O9 Ti3 Y2 in Pnma by the study of doping limits (r2SCAN, against HSE06's band edges) → n-type doping limit below the conduction-band bottom 0.06 eV, p-type doping limit above the valence-band top 2.49 eV
Bi10 Cu12 Gd1 S36 Sc1 Sr12 in Pm by r²SCAN (remark: the magnetic order is undecided) → net magnetic moment 0.1 μB per atom
Ag2SnCl4 in I4/mmm by r2SCAN+rVV10 → formation energy -0.9 eV per atom
BiAsO4 in I41/a by r²SCAN → electronic permittivity by r2SCAN 4.95
Al3 F12 Sc1 in R-3c, ion: F, by: vacancy, directions: 3 by r2SCAN (on a learned potential's structures, which DFT didn't relax again where its forces were small, with any size correction from that potential's own relaxations) → migration barrier for F by vacancies in all three directions 0.52 eV
Ba4 Fe2 Hf2 O11 in P4/mmm by HSE06 → computed least direct gap 3.07 eV
B1 Li1 S2 in I-42d by HSE06 → computed band gap 3.4 eV
Cd2 Cu1 S4 Zn1 in I-42m by HSE06 → computed band gap 0.6 eV
C2 Ta1 U1 in R-3m by r²SCAN → bulk modulus 224 GPa
ZnAl2GeAs4 in I-4, interstitial H by r2SCAN+rVV10 → binding energy of one added H atom -1.56 eV, volume that one added H atom takes up 12.3 Å³, change of the cell's net moment with one H atom added 0.00 μB
Au2 Cu1 Ti2 in I4/mmm by r²SCAN → largest atomic moment 0.52 μB, magnetisation 0.00 T, size of the spin polarisation at Fermi level 0.00 %, lead of parallel spins over the best other order -15 meV per magnetic atom
B8 Ba1 Ir1 La3 Ru7 in P-1 by r²SCAN → volume 15 Å³ per atom
Ti3Co4Be7Si in Immm, (001) surface, no spin by r²SCAN → surface energy 2.4 J/m²
Cs1 Cu2 Nb1 S2 Se2 in P-4 by HSE06 → computed least direct gap 2.65 eV
S3 Sb1 Tl3 in R3m, (11-20)-oriented surface by r2SCAN+rVV10 → surface energy 0.4 J/m²
chudobaite (Mg5(HAsO4)2(AsO4)2·10H2O) by HSE06 → computed least direct gap 6.27 eV, computed band gap with spin-orbit coupling 6.18 eV, density 2.70 g/cm³, energy above competing phases 3 meV/atom